r²SCAN+D3(BJ)-ATM predicts that InGa2Al3P6 (space group P3m1) (remark: doubtful: it includes the strain energy of another functional's geometry) has a formation energy from the elements of -0.57 eV/atom. hybrid DFT (HSE06) predicts that Cu2GaBTe3Se (space group P1) has a formation energy from the elements of -0.23 eV/atom. PBEsol+D3 predicts that BaCuGe3 (space group I4mm) (remark: doubtful: it includes the strain energy of another functional's geometry) has a formation energy from the elements of -0.41 eV/atom. DFT-PBEsol gives tetragonal CsLiCdSe2 (space group No. 119) a formation energy from the elements of -1.06 eV/atom. PET-OMat-S+D3(BJ) (machine-learned potential) gives Cs4Na2AsP (space group P-6m2) a formation energy from the elements of -0.31 eV/atom. rSCAN gives trigonal Ba3Zn2 (space group No. 164) (remark: doubtful: it includes the strain energy of another functional's geometry) a formation energy from the elements of -0.08 eV/atom. DFT-PBEsol predicts that tetragonal ZrCuAg (space group No. 107) has a formation energy from the elements of -0.09 eV/atom. SG4 gives rhombohedral NaInSeTe (space group No. 160) a formation energy from the elements of -0.53 eV/atom. hybrid DFT (HSE06) predicts that ScTi3N4 (space group Cmmm) has a formation energy from the elements of -1.89 eV/atom. DFT-PBEsol predicts that monoclinic In4SiGe3P4 (space group No. 8) has a formation energy from the elements of -0.10 eV/atom. DFT-PBEsol predicts that rhombohedral Ni4SeTe3 (space group No. 160) has a formation energy from the elements of -0.08 eV/atom. DFT (r2SCAN) gives Mg3Cd2HgS6 (space group P3m1) a formation energy from the elements of -1.14 eV/atom.